| Compound | Symmetry | Case | Functional | Remark | Result |
|---|---|---|---|---|---|
| TaNbC | P3m1 | - | PBEsol | - | density of states within about 0.2 eV of the Fermi level 0.304 states/eV per atom |
| RuAl6Si2 | P-62m | (10-10) surface, 17.5 Å film | r²SCAN+SOC | - | density of states within about 0.2 eV of the Fermi level 0.216 states/eV per atom |
| TaSn2(11-20) surface | P6_222 | 3.6 Å film | HSE06 | - | density of states within about 0.2 eV of the Fermi level 0.334 states/eV per atom |
| RhPd3 | I4/mmm | - | LDA | doubtful: the average over energy may be far from the value at the Fermi level itself, and can even change the other way | density of states within about 0.2 eV of the Fermi level 2.021 states/eV per atom |
| PdNi | C2/m | (001) surface, 4.3 Å film | PBEsol | - | density of states within about 0.2 eV of the Fermi level 1.682 states/eV per atom; spin polarisation near the Fermi level -68.69 %; largest spin moment on one atom 0.803 μB |
| YbPdZn | - | (001) film, about 8 Å thick, with Ce for the outermost Yb | LDA+SOC | doubtful | density of states within about 0.2 eV of the Fermi level 2.218 states/eV per atom |
| InBiS2 | - | thin (100)-oriented layer, about 12 Å thick (on the ordered crystal's own axes) | PBEsol | - | density of states within about 0.2 eV of the Fermi level 0.121 states/eV per atom |
| Sr5Ca2 | C2/c | (001) surface, 10.6 Å film | PBEsol | - | density of states within about 0.2 eV of the Fermi level 1.495 states/eV per atom |
| ZrMoSi | Pnma | (010) surface, 5.2 Å film | r²SCAN | - | density of states within about 0.2 eV of the Fermi level 0.890 states/eV per atom |
| Pd7CuP2(100) surface | I4/mmm | 3.9 Å film | r²SCAN | doubtful | density of states within about 0.2 eV of the Fermi level 0.315 states/eV per atom |
| TaNb2Mo5 | I4/mmm | (100) surface, 11.2 Å film | LDA | - | density of states within about 0.2 eV of the Fermi level 0.756 states/eV per atom |
| ZrCuGa(100) surface | Pnma | 6.5 Å film | HISS | - | density of states within about 0.2 eV of the Fermi level 0.544 states/eV per atom |